Calculated properties

| crystal | space group | case | method | remark | ²⁷Al CQ [MHz] |
|---|---|---|---|---|---|
| wurtzite AlN | P63mc | Ga on Al's site next to Ti on Al's site, charge 0, spin 1/2, about C1 symmetry, nucleus: Al with 4 N at 1.88 to 1.90 Å, 3.0 Å from the atom with the most spin | r2SCAN on HSE06 geometries | the sign means little, as η is near 1 | -2.03 |